Computed values

Ba₂In₂O₅ (C2/m); r2SCAN; average on-site IFC (Ba) 101 N/m; average on-site IFC (In) 270 N/m; average on-site IFC (O) 137 N/m
Li16Ta2ON8 (R-3); r2SCAN; phonon free energy Fph(50 K) 79 meV per atom; phonon free energy Fph(100 K) 78 meV per atom; phonon free energy Fph(200 K) 73 meV per atom; phonon free energy Fph(298 K) 62 meV per atom; phonon free energy Fph(600 K) -7 meV per atom; phonon free energy Fph(1000 K) -152 meV per atom
O₆SbScTi (P3̄1c), holes; r2SCAN + spin-orbit coupling; thermopower S with 1e+18 carriers/cm³ at 900 K 880 μV/K; thermopower S with 1e+19 carriers/cm³ at 900 K 681 μV/K; thermopower S with 1e+20 carriers/cm³ at 900 K 483 μV/K; thermopower S with 1e+21 carriers/cm³ at 900 K 285 μV/K
KPrSe₄Si (P2₁); r2SCAN+rVV10; K rms displacement from equilibrium along a, ⟨u_a²⟩^(1/2), at 298 K 0.182 Å; b-axis RMS displacement of K at 298 K 0.191 Å; K c-axis RMS displacement at 298 K 0.134 Å; Pr rms displacement from equilibrium along a, ⟨u_a²⟩^(1/2), at 298 K 0.107 Å; b-axis RMS displacement of Pr at 298 K 0.119 Å; Pr c-axis RMS displacement at 298 K 0.115 Å
In₇Te₁₀ (R32); r2SCAN+rVV10; root-mean-square displacement of In along one axis at 0 K 0.045 Å; root-mean-square displacement of Te along one axis at 0 K 0.045 Å
B₂CaGeO₆ (R3̄), holes; r2SCAN + spin-orbit coupling; thermopower S with 1e+18 carriers/cm³ at 300 K 798 μV/K; thermopower S with 1e+19 carriers/cm³ at 300 K 600 μV/K; thermopower S with 1e+20 carriers/cm³ at 300 K 402 μV/K; thermopower S with 1e+21 carriers/cm³ at 300 K 209 μV/K
CaScAlSiO6 (C2); r2SCAN (remark: signs depend on the cell's orientation); electronic term of the EO tensor element r32 0.17 pm/V; electronic term of the EO tensor element r43 0.17 pm/V; electronic term of the EO tensor element r22 0.09 pm/V; electronic term of the EO tensor element r63 0.06 pm/V; electronic term of the EO tensor element r52 0.06 pm/V; electronic term of the EO tensor element r61 -0.02 pm/V
F₄H₃K (R3̄c), conduction-band electrons; HSE06 + spin-orbit coupling; thermopower S with 1e+18 carriers/cm³ at 900 K -567 μV/K; thermopower S with 1e+19 carriers/cm³ at 900 K -370 μV/K; thermopower S with 1e+20 carriers/cm³ at 900 K -183 μV/K